Simulation summary

| Formula | Symmetry | System | Theory | Remark | Result |
|---|---|---|---|---|---|
| zinc-blende GaP | - | S_P-V_Ga, charge 0, spin 1, about C3v symmetry | r²SCAN on HSE06 geometries | such values missed their lab check; not corrected for spin contamination | axial ZFS DSS from the spin-spin interaction alone 828 MHz; unsigned ZFS E value (electron spin dipolar term only) 0.00 MHz |
| the aqueous cleavage of the Si-O bond of Si(CH3)3-OH (a cluster model of a low-k organosilicate) by water (helped by H3PO4) | - | 3 further explicit waters, etchant at 1 mol/L, associative path | r²SCAN-D4/SMD//B3LYP-D4 | this method missed its lab check; in ωB97M-V/SMD it lies below a neighboring minimum, so is no barrier from that side | Gibbs energy of the Si–O cleavage/H-transfer transition state TS2 at 25 °C relative to the reactants at infinite separation 76.7 kJ/mol |
| the reaction SiH2I2* → SiHI2* + H* on Si-terminated CoSi2(111) precovered with 9.0 Cl per nm² | - | 1.12 nm² cell | optB88-vdW//rev-vdW-DF2 | the same calculation in rev-vdW-DF2 missed its lab check on clean surfaces' barriers; the surface itself rearranges; the layer rearranges into a higher form than its reference, and a lower one may exist; may include a further rebuilding of the surface; the clean surface's value is doubtful | difference in gas-referenced transition-state energy between the covered and clean surfaces (covered − clean) 1.74 eV |
| a-Ga-Zn-O (cation ratio Ga:Zn = 1:2) | - | O atom (bonded to 1 Ga and 2 Zn; 3.77 Å from the defect) at an O vacancy holding one H (charge -1; as H on metal; the missing O was bonded to 4 Zn; nearest metals Zn at 1.8 Å, Zn at 1.8 Å, Zn at 2.0 Å, Zn at 2.2 Å and Ga at 3.1 Å) | LAK on r²SCAN geometries | such values missed their lab check; a learned potential made the glass; it may ionize in a larger cell; metals trap two of the electrons, and in HSE06 such forms are almost never as stable as charge +1 | ¹⁷O quadrupolar coupling constant C_Q 4.67 MHz |
| amorphous-phase InGaZnO4 | - | O atom (neighbours Ga at 1.84 Å (which has 4 O), Zn at 2.02 Å (4 O), In at 2.11 Å (5 O); 3.22 Å from the defect) at an O vacancy (charge +2; the missing O was bonded to 4 Zn; nearest metals Zn at 2.3 Å, Zn at 2.4 Å, Zn at 2.4 Å, Zn at 3.3 Å and Zn at 3.4 Å) | LAK ΔSCF on r²SCAN geometries | not checked against measurements; a learned potential made the glass; without the cell's charged background, about 0.2 eV higher per unit of positive charge | O 1s XPS binding energy shift vs. the mean over O atoms in the defect-free film -0.10 eV |
| fluorinated anatase TiO2(101), with 10.3 F per nm² | - | reaction Ti* + 4 F* + 3 HNMe2(g) → Ti vacancy + TiF(NMe2)3(g) + 3 HF(g) at a top Ti atom (originally bonded to 4 O and 2 F), 1.16 nm² cell | rev-vdW-DF2//r²SCAN+rVV10 | r2SCAN+rVV10 missed its lab check on which materials etch | overall reaction energy, normalized per atom removed 5.58 eV |
| 2H-AlN | - | C_N-Hf_Al, charge 0, atom: Hf with 1 C at 2.03 Å and 4 N at 2.05 to 2.93 Å, part of the defect | HSE06 ΔSCF on r²SCAN geometries | such values missed their lab check, which had only other elements; the frozen core may make Hf's shifts 10 to 20% too large | Hf 4f core-level binding energy shift relative to substitutional Hf on the Al site in charge state +1 -1.37 eV |
| Ni(dmap)2 adsorbed on Al-terminated Ni2Al3(10-11) | - | dmap: 1-dimethylamino-2-propoxide | optB88-vdW//rev-vdW-DF2 | the same calculation in rev-vdW-DF2 missed its lab check on binding energies | harmonic ΔG_ads at 200 °C, 10 Pa -4.11 eV; harmonic ΔG_ads at 300 °C, 10 Pa -3.81 eV; harmonic ΔG_ads at 400 °C, 10 Pa -3.51 eV |
| Ge | Fd-3m | Ti_i at the Lomer dislocation, Burgers vector 1/2⟨110⟩, line along ⟨110⟩, glide plane (001), core structure: 5/7 ring, one defect per 16.1 Å of line | dielectric-dependent r²SCAN hybrid on r²SCAN geometries | the same calculation in r2SCAN missed its lab check in Si; may be much too strong, as the cell's other dislocations add to the shear; an electronic state is unsure; the crystal between the cell's cores is strongly sheared | Eb to the dislocation, attraction positive, EF − E_VBM = 12% of Eg, q = +1 at the core and +2 in the bulk 0.63 eV |
| VN | P-6m2 | Cr migration by the vacancy mechanism, on V's site, paired with a vacancy of V | PBEsol on r²SCAN geometries | not checked against measurements; activation energies built on it missed their lab check | migration barrier within the (001) plane 2.90 eV; Em (3D), upper bound 3.13 eV; energy of the highest solute–vacancy exchange transition state above the lowest-energy solute–vacancy pair 3.13 eV |
| vitreous GeSe | - | reaction Ge-Se + CH3OH → Ge-OCH3 + H-Se of one molecule with one Ge-Se bond, at one 2.42 Å bond picked as typical, with the attacked Ge bonded to 3 Se and 1 Ge, and the leaving Se to 2 Ge at an angle of 93° to the bond | r²SCAN+rVV10 | not checked against measurements; a learned potential made the glass | reactant complex energy with respect to the isolated molecule and the empty glass 1.03 eV |
| a-In-Zn-O (cation ratio In:Zn = 2:1) | - | O atom (bonded to 3 In; 2.47 Å from the defect) at an O vacancy holding one H (charge -1; as H on metal; the missing O was bonded to 4 In; nearest metals In at 1.7 Å, In at 2.4 Å, In at 2.5 Å, In at 2.5 Å and Zn at 2.8 Å) | LAK on r²SCAN geometries | such values missed their lab check; a learned potential made the glass; it may ionize in a larger cell; metals trap two of the electrons, and in HSE06 such forms are almost never as stable as charge +1; includes a lasting rearrangement of the glass | ¹⁷O quadrupolar coupling constant C_Q 4.41 MHz |
| amorphous mixed oxide of indium, gallium and zinc in the atomic proportions 2:1:1 | - | Ga atom (neighbours O at 1.80, 1.85, 1.89 and 1.93 Å; nearest metal In at 2.92 Å; 1.67 Å from the defect) at an O vacancy (charge +2; the missing O was bonded to 1 In and 2 Ga; nearest metals Ga at 1.7 Å, Ga at 2.2 Å, In at 2.3 Å, Zn at 3.1 Å and In at 3.3 Å) | HSE06 ΔSCF on r²SCAN geometries | not checked against measurements; a learned potential made the glass; includes a lasting rearrangement of the glass; without the cell's charged background, about 0.2 eV higher per unit of positive charge | Ga 2p XPS binding energy shift vs. the mean over Ga atoms in the defect-free film 0.29 eV |
| a-In-Ga-O (cation ratio In:Ga = 1:5) | - | O atom (bonded to 3 Ga; 3.61 Å from the defect) at an O vacancy with two H 3.9 and 4.1 Å away (charge 0; as two H on metals; the missing O was bonded to 3 Ga; the metals nearest to the vacant site are Ga at 2.1 Å, Ga at 2.1 Å, Ga at 2.8 Å, Ga at 2.9 Å and Ga at 2.9 Å) | DFT-r2SCAN | not checked against measurements; a learned potential made the glass; includes a lasting rearrangement of the glass; with the core hole its sign may differ | initial-state ΔBE(O 1s) vs. the O mean in the defect-free film 0.32 eV; O 1s BE shift (initial state only, same atom, defective minus pristine) -0.20 eV |
| one Rh atom filling a single Ti vacancy 3.1 Å beneath the Si/Ti-terminated (210) facet of TiSi | - | axes b < c < a | BEEF-vdW on rescaled rev-vdW-DF2 geometries | the same calculation in rev-vdW-DF2 missed its lab check on pure metals | E_f(Rh_Ti) with respect to solid Rh and Ti 1.07 eV; solute segregation energy (zero at the corresponding site 5.1 Å deep, negative where this site is more stable) -0.07 eV |
| InP (F-43m) with Sn on 6.25% of the P sites (1.2×10²¹ cm⁻³) | - | periodic array of neutral dopants, at the undoped r2SCAN+rVV10 lattice, no spin-orbit coupling | DFT-r2SCAN | not checked against measurements; its carriers are neither clearly free nor bound | CBM shift upon doping, with host-core alignment 0.147 eV; unfolded spectral weight of the conduction band minimum 90 %; Sn character at the bottom of the conduction band 1.4 % |
| rutile-phase TiO2 containing 2 Al and 1 Mo in place of Ti atoms per 16 formula units | - | lowest arrangement found, stress-free, space group Cm | DD-PBE0 on r²SCAN+rVV10 geometries | not checked against measurements | calculated Eg 2.87 eV |
| monoclinic HfO2 | P21/c | S_O-W_Hf, charge 0, spin 1, on the O site with 3 Hf at a mean 2.08 Å, about C1 symmetry, nucleus: Hf with 7 O at 2.04 to 2.23 Å, 3.49 Å from the atom with the most spin | DFT-HSE06 | hardly checked against measurements for such a metal; the isotropic part lacks core polarization | Hf-177 isotropic HFCC 5.53 MHz; dipolar ¹⁷⁷Hf hyperfine coupling constant T (A∥ = a_iso + 2T) 0.27 MHz |
| the aqueous cleavage of the Ge-Se bond of GeH2(OH)-SeGeH3 (a cluster model of GeSe) by OH⁻ | - | 3 further explicit waters, etchant at 1 mol/L, direct path with no adduct | PBE0-D3(BJ)/SMD//B3LYP-D4 | this method missed its lab check | activation free energy at 25 °C (largest rise from the reactants or any earlier minimum) 38.5 kJ/mol; log₁₀(k_TST/s⁻¹) per bond (25 °C, [etchant] = 1 M) 6.0 |
| theta-Al2O3 | C2/m | Ga_Al-Si_Al, charge 0, spin 1/2, on the Al site with 4 O at a mean 1.77 Å and the Al site with 4 O at a mean 1.77 Å, about C1 symmetry, nucleus: Al with 6 O at 1.80 to 2.02 Å, 3.28 Å from the atom with the most spin | r²SCAN on HSE06 geometries | this charge is never the stable one | ²⁷Al quadrupolar coupling constant -6.61 MHz; net spin within the atom's Voronoi cell 0.015 electrons |
| α-quartz SiO2(0001) surface with 9.7 geminal silanols/nm² | - | band of the antisymmetric Hf-Cl stretch of Cl bonded to Hf (2 modes per cell) at the reacting site after the step O-H* + HfCl4 → O-HfCl3* + HCl, 1.4 nm² cell | rev-vdW-DF2 | not checked against measurements; the product may have lower forms; less sure, as it couples to atoms that were held | IR intensity per cell with the field normal to the surface 10 km/mol |
| ordered Hf0.5Zr0.5O2 | Pc | W_Hf-H_i, net spin 1 μB at charge -2 and 0 μB at charge -3, in a metastable form at charge -2 | DD-r²SCAN | - | total mass-weighted distortion ΔQ (-2/-3) 2.94 amu^½ Å; max. atomic displacement, -2/-3 0.33 Å |
| stibnite Sb2S3 | Pnma | P on Sb's site, on the 4c site with 6 S neighbours at a mean 2.84 Å | DD-RSH-CAM | a lower state may be missing; a charge may not be stable | ε(-2/0) − Ev 1.56 eV; Ec − ε(-2/0) 0.25 eV |
| the aqueous cleavage of the Si-Si bond of SiH-Si at a corner of a ten-atom cage cut from silicon and capped with H, as on a (111) face (a cluster model of silicon) by F⁻ with NH4⁺ | - | 3 further explicit waters, etchant at 1 mol/L, its parts already together, direct path with no adduct | ωB97M-V/SMD//B3LYP-D4 | this method missed its lab check | electronic energy of the pre-reaction complex with respect to the separated reactants -28.7 kJ/mol; ΔEel(INT, bond cleaved, new group on the central atom) vs. separated reactants 33.3 kJ/mol; TS2 electronic energy relative to separated reactants (Si-O bond forming, H transfer) 59.4 kJ/mol; electronic energy of the product complex relative to the isolated reactants -56.4 kJ/mol |
| Al3Sc | Pm-3m | Nb randomly substituted for Sc, 2.9 per 100 lattice sites, or 12% of the Sc sites | DFT-PBEsol | - | ρ 3.26 g cm⁻³; ΔV/V0 vs. the defect-free crystal with equal site count (uncertainty ≥ 0.5 percentage points) -1.3 % |
| a single W adatom on two layers of pseudomorphic Re on Ru(0001) | - | - | transition-state theory on PBEsol with r²SCAN+rVV10's prefactor | not checked against measurements; the added element's arrangement is assumed | Γ_hop per path in the easiest direction at 25 °C 140000 s⁻¹; Γ_hop per path in the easiest direction at 100 °C 4e+06 s⁻¹; Γ_hop per path in the easiest direction at 250 °C 1.7e+08 s⁻¹; Γ_hop per path in the easiest direction at 400 °C 1.4e+09 s⁻¹ |
| amorphous In-Ga-Zn oxide (In:Ga:Zn = 10:1:1) | - | O atom (bonded to 4 In; 3.50 Å from the defect) at an O vacancy (charge +2; the missing O was bonded to 3 In and 1 Zn; nearest metals In at 2.0 Å, Zn at 2.2 Å, In at 2.2 Å, In at 2.9 Å and Zn at 3.1 Å) | DFT-r2SCAN | such values missed their lab check; a learned potential made the glass; includes a lasting rearrangement of the glass | ¹⁷O quadrupolar coupling constant C_Q 1.92 MHz; ηQ 0.45 |
| MoC | P-6m2 | Mg migration by the vacancy mechanism, on Mo's site, paired with a vacancy of Mo | DFT-r2SCAN | not checked against measurements; activation energies built on it missed their lab check | migration barrier within the (001) plane 2.90 eV; Em (3D), upper bound 3.28 eV; energy of the highest solute–vacancy exchange transition state above the lowest-energy solute–vacancy pair 1.01 eV |
| reaction Ni(EtCp)2* → Ni(cyclo[C(CHCH3)CHCHCHCH])(EtCp)* + H* on Al/Ni-terminated NiAl(110) precovered with 11.0 H per nm² | - | 1.64 nm² cell | harmonic transition-state theory on RPBE//rev-vdW-DF2 | may be too fast, as any rise to the separated fragments isn't counted; the reactant is unbound in this method, so this means little | log10 of the rate constant of the forward reaction in s⁻¹ at 200 °C -1.0; log10 of the rate constant of the forward reaction in s⁻¹ at 300 °C 1.3; log10 of the rate constant of the forward reaction in s⁻¹ at 400 °C 3.0 |
| one Ar atom on free-standing monolayer 1H-WS2 with a vacancy of one W and three of its S neighbours (cut from the upper face) | - | in its well within the opening | r²SCAN+rVV10 | the defect has reconstructed, with an atom moved to another site | pore widening as mean in-plane displacement of the nearest S atoms away from the guest 0.00 Å; maximum atomic displacement Δr_max within the membrane 0.01 Å; M_tot (spin) 0.00 Bohr magnetons |
| Al3Hf | I4/mmm | free-standing [001] NW (diameter 0.77 nm), D022 structure, 24 atoms per repeat, as Al18Hf6 | RPBE on rescaled r²SCAN geometries | not checked against measurements; partly reconstructed from the ideal cut | energy per atom relative to the bulk crystal at 0 K 0.941 eV/atom; surface excess energy based on nominal area at 0 K 1.66 J/m² |
| gas-phase protolytic ligand exchange SiF(CH3)2(N(CH3)2) + HF → SiF2(CH3)(N(CH3)2) + CH4 | - | - | transition-state theory with Eckart tunneling on r²SCAN-D4//ωB97X-D3(BJ) | the same calculation in ωB97M-V missed its lab check on rates | log10 rate constant (cm3 molecule-1 s-1, 100 °C, high-P limit) -27.8; log10 rate constant (cm3 molecule-1 s-1, 200 °C, high-P limit) -24.8; log10 rate constant (cm3 molecule-1 s-1, 300 °C, high-P limit) -22.8; log10 rate constant (cm3 molecule-1 s-1, 400 °C, high-P limit) -21.4 |